Q: What does DFT (r2SCAN) give for cubic CHf (Fm-3m, #225) (under (001)[110] shear, all other stress components relaxed)?
A: The relative change in shear-plane spacing at 21% shear strain is 1.6 %, the relative change in shear-plane spacing at 24.5% shear strain is 2.5 %, the relative change in shear-plane spacing at 28% shear strain is 3.6 % and the relative change in shear-plane spacing at 31.5% shear strain is 4.8 %.

Task: estimate the HSE06 on r2SCAN geometries result for a Ga atom (bonded to 4 O; 3.67 Å from the defect) at interstitial H (charge +1; as a hydroxyl; nearest metals Ga at 2.4 Å, Zn at 2.5 Å, Zn at 2.5 Å, Ga at 2.6 Å and Ga at 2.8 Å) in a-Ga-Zn-O (cation ratio Ga:Zn = 5:1) (remark: such values missed their lab check; a learned potential made the glass).
Answer: NQCC C_Q for Ga-71 -20.5 MHz

Task: estimate the B3LYP-D4/C-PCM result for the aqueous oxidation of the Si-Ge bond of Si(OH)-Ge at a corner of a ten-atom cage cut from silicon and capped with H, as on a (111) face, with Si elsewhere (a cluster model of SiGe) by HO2⁻ (stepwise oxidative pathway, 1 M etchant, 3 added explicit waters) (remark: this method missed its lab check; ωB97M-V's barriers for Ge and SiGe are far above those from measured etch rates).
Answer: Gibbs energy change at 25 °C on going from the structure at the foot of the ωB97M-V barrier to the one at its top 52.9 kJ/mol

Task: estimate the LAK ΔSCF on r2SCAN geometries result for a Mo atom (bonded to 1 Ti at 2.59 Å, 10 Mo at 2.61 to 3.20 Å and 1 Si at 2.88 Å; bonded to the added Ti; in the electrode's outer plane) at Ti on Si's site (2.5 Å into the amorphous SiO2 from the electrode's outer plane) in a stack of amorphous SiO2 between Mo(110) electrodes with 1.8 more O per nm² (remark: atoms' shifts narrowly missed their lab check; one small model of the interface; the stack has a lower, rebuilt form; includes a wider rearrangement of the stack).
Answer: Mo 3d5/2 XPS peak position in binding energy (E_F = 0, calibrated to one measured peak) 227.78 eV and Mo 3d core-level shift relative to the mean binding energy inside the defect-free electrode -0.34 eV

Task: estimate the DFT (r2SCAN) result for interstitial H in a non-crystalline In-Al-Zn mixed oxide (In:Al:Zn = 3:1:2 by moles of metal) (q = +1, O–H group with O–In = 2.23, 2.25, 2.29 Å and H···O = 2.7 Å to the next O) (remark: a learned potential made the glass; this method's wavenumbers just missed their lab check).
Answer: ω(O-H), harmonic stretch 3687 cm-1, R_O-H 0.970 Å and q_Bader(H) 0.58 e

Q: What does r2SCAN+rVV10//rev-vdW-DF2 give for CH3OH* → CH3O* + H* on Mo(321) precovered with 3.6 N(CH3)2/nm² (supercell area of 1.11 nm²) (remark: the same calculation in rev-vdW-DF2 missed its lab check on clean surfaces' barriers)?
A: The E_TS − E_IS, with the adsorbed reactant as initial state is 0.19 eV, the reverse barrier height, E_b,rev, from products at infinite separation on the surface is 2.25 eV and the transition-state destabilization relative to the clean surface, both energies referenced to the gas (positive = less stable) is 0.52 eV.

Task: estimate the hybrid DFT (HSE06) result for rhodium substituting for titanium in rhombohedral BaO3Ti.
Answer: nearest-neighbor Rh-O distance (charge state -1) 2.06 Å, magnitude of the Rh displacement from its lattice site for defect charge -1 0.16 Å, nearest-neighbor Rh-O distance (charge state -2) 2.10 Å, magnitude of the Rh displacement from its lattice site for defect charge -2 0.15 Å, nearest-neighbor Rh-O distance (charge state -3) 2.24 Å and magnitude of the Rh displacement from its lattice site for defect charge -3 0.14 Å

Task: estimate the B3LYP-D4/C-PCM result for HF-mediated Si–N bond cleavage in the Si(OH)3-NH2 cluster model of SiN_x in water (without additional explicit water molecules, etchant 1 mol L⁻¹, associative route) (remark: this method missed its lab check; ωB97M-V's Si-N barriers are far below those from measured etch rates).
Answer: Gibbs energy change at 25 °C on going from the structure at the foot of the ωB97M-V barrier to the one at its top 17.3 kJ/mol